{"formula": "C₄H₁₀Br₂CuN₁₀", "sg": "P-1", "case": "at 2 GPa", "xc": "LDA", "theoretical energy gap [eV]": 0.46}
{"formula": "Sr2CoB2O6", "sg": "C2/m", "xc": "TPSS", "maximum local spin moment [μ_B]": 2.644}
{"formula": "Y5CSe4", "sg": "I4/m", "xc": "r²SCAN", "electronic density of states near the Fermi level (within about 0.2 eV) [states/eV per atom]": 0.436, "polycrystalline shear modulus in the Voigt-Reuss-Hill approximation [GPa]": 50.16, "modulus of elasticity (Hill average) [GPa]": 125.1, "Poisson's ratio (Hill)": 0.247, "polycrystalline longitudinal sound velocity [km/s]": 5.130, "isotropic aggregate VS [km/s]": 2.973}
{"formula": "CuHgAlTe3", "sg": "Cm", "xc": "MACE-MPA-0 (machine-learned potential)", "bulk modulus K [GPa]": 43}
{"formula": "Cu2ZnSiTe4", "sg": "Aem2", "xc": "LAK", "remark": "doubtful: it includes the strain energy of another functional's geometry", "ΔE relative to the I-42m configuration [meV per atom]": 3.061}
{"formula": "Ru₄Co₂MnNi", "sg": "Amm2", "xc": "GGA-PBEsol", "frequency of the lowest Γ-point optical mode (negative values denote imaginary frequencies) [cm-1]": 107.4}
{"formula": "KBi₂NbO₆", "sg": "C2/m", "xc": "MS-PBEl", "theoretical Eg^dir [eV]": 3.368}
{"formula": "Mg2TlAl2", "sg": "P2/m", "xc": "TM", "remark": "doubtful", "electronic density of states near the Fermi level (within about 0.2 eV) [states/eV per atom]": 0.357}
{"formula": "Sr₂Au₆Ge", "sg": "Fm-3m", "xc": "PET-MAD-S 1.6 (machine-learned potential)", "bulk modulus K [GPa]": 73}
{"formula": "Y₂Ir₂Co", "sg": "Immm", "case": "at 10 GPa", "xc": "N12", "electronic density of states near the Fermi level (within about 0.2 eV) [states/eV per atom]": 0.985, "spin polarization near the Fermi level [%]": -42.33, "maximum local spin moment [μ_B]": 0.751}
{"formula": "CaSn2Te3", "sg": "P-3m1", "case": "+2% biaxial strain in the (0001) plane, other dimensions held", "xc": "BEEF-vdW", "hole effective mass (harmonic mean over directions) [m₀]": 0.180, "E_strain [meV per atom]": 6.569, "average in-plane stress (tensile positive) [GPa]": 1.490}
{"formula": "C4H6N6Se3", "sg": "C2/c", "xc": "rVV10", "frequency of the lowest Γ-point optical mode (negative values denote imaginary frequencies) [cm-1]": 34.18}